Computed values

| crystal | case | functional | remark | result |
|---|---|---|---|---|
| Cl interstitial in amorphous In-Zn-O (In:Zn = 5:1) | at a site where it rests at charge -1 as a chloride ion, with Cl bonded to In at 2.56 Å, In at 2.76 Å, In at 2.94 Å, Fermi level at the conduction band minimum, against ½Cl2 | HSE06 | a learned potential made the glass; not checked against measurements; one site in one model | formation energy in charge state -1 -0.49 eV |
| gaseous Ga(NH2)2 | name: diamidogallium | r2SCAN-D4//ωB97X-D3(BJ) | not checked against measurements | vertical IP 7.92 eV; AIE 6.74 eV; electron affinity at the fixed neutral geometry 0.92 eV; adiabatic EA 1.35 eV; vertical detachment energy (VDE) of the anion 1.66 eV |
| gaseous Ga(MeCp)Me | name: methyl(methylcyclopentadienyl)gallium | PBE0-D3(BJ)//ωB97X-D3(BJ) | not checked against measurements | vertical IP 6.68 eV; AIE 5.23 eV; electron affinity at the fixed neutral geometry 0.66 eV; adiabatic electron affinity EA_ad (anion undergoes rearrangement) 1.52 eV; VDE of the anion after isomerisation 2.19 eV |
| amorphous SiO2 surface bearing 4.1 OH per square nanometer | etch step (*O)3SiF + CH3F(g) → (*O)2SiF2 + *OCH3 (CH3F breaking the Si-O back bond), at the Si that starts bonded to F at 1.58, O at 1.60, O at 1.61 and O at 1.63 Å, whose 1.63 Å bond breaks, 1.45 nm² cell | r2SCAN+rVV10 | not checked against measurements; one patch of a glass that a learned potential made; one site of one small amorphous model; the reference surface relaxed to a lower form; the surface is metastable, as it has a lower form | reactant adsorption energy (negative if bound) -0.42 eV; energy change on forming the product from the separated reactants -1.45 eV |
| amorphous InGaZnO4 of low density (5.53 g/cm³) | In atom (bonded to 5 O; 3.97 Å from the defect) at an O vacancy (charge +2; the missing O was bonded to 2 In and 1 Ga; nearest metals In at 2.1 Å, In at 2.5 Å, Ga at 2.6 Å, Ga at 3.2 Å and Zn at 3.6 Å) | r²SCAN | not checked against measurements; a learned potential made the glass; includes a lasting rearrangement of the glass; without the cell's charged background, about 0.2 eV higher per unit of positive charge; with the core hole its sign may differ | initial-state In 1s binding energy relative to the average for indium in the defect-free film 0.07 eV; In 1s binding energy shift without final-state effects, relative to the same atom in the absence of the defect 0.12 eV |
| amorphous In-Ga oxide (In:Ga = 2:1) | O atom (bonded to 2 In and 1 Ga; to 3 In and 1 Ga without the defect; 2.78 Å from the defect) at an O vacancy holding one H (charge -1; as H on metal; the missing O was bonded to 3 In and 1 Ga; nearest metals In at 1.7 Å, Ga at 2.2 Å, In at 2.2 Å, Ga at 2.5 Å and Ga at 3.5 Å) | LAK on r2SCAN geometries | such values missed their lab check; a learned potential made the glass; metals trap two of the electrons, and in HSE06 such forms are almost never as stable as charge +1 | ¹⁷O quadrupole coupling C_Q (eQV_zz/h) 4.12 MHz |
| H atom in an interstitial position near the boundary between monoclinic HfO2(001) and amorphous SiO2 | 2.3 Å into the monoclinic HfO2 from interface 2, bonded to 1 O at charge +1, bonded to 2 Hf at charge -1 | HSE06 | one site in one model; its depth differs with its charge | total spin moment in charge state -1 0.00 Bohr magnetons; H–Hf bond length, the shortest bond of the H atom, in charge state -1 2.058 Å; IAO charge on the hydrogen atom (q = -1) -0.30 e |
| Sn_5/graphene | unreacted with the surface | PBEsol | the same calculation in r2SCAN+rVV10 missed its lab check | energy of the heaped or upright form less the flat-lying form -1.08 eV |